First-principles data

H_i point defect near the interface of a-Y2O3 on a-SiO2, d = 5.6 Å into a-Y2O3 (interface 2), coordination 1 O + 1 Y for charge +1 and 4 Y for charge -2 / TASK (remark: one site in one model; a metastable level in HSE06; the H stays a proton, with its electrons on the stack's own atoms; the same calculation in HSE06 missed its lab check) / E(+1/0) − E_V, with E_V of amorphous Y2O3: 3.39 eV